Simulation summary

compound	space group	theory	frequency of the strongest IR mode [1/cm]	infrared intensity I_IR of the strongest IR-active phonon [km/mol]	infrared intensity sum [km/mol]	maximum polar LO phonon wavenumber [1/cm]
NdTm3S6	P21/m	r²SCAN	189	1379	4793	355
Ba2TiOF6	Cc	r²SCAN	660	1642	5069	912
MgSiO3	Pbcn	r²SCAN	951	433	3406	1148
NaB(OH)4	P21/c	r2SCAN+rVV10 and r2SCAN	3284	1490	7208	3784
AgAuF5	P-1	r2SCAN and HSE06	562	571	1819	650
Pd(O2)F2	P-1	r2SCAN+rVV10 and r2SCAN	344	824	1841	1171
SrBe2N2	I4/mcm	r²SCAN	918	3162	5080	1093
Ge2OF5	C2/m	r²SCAN	621	619	3499	744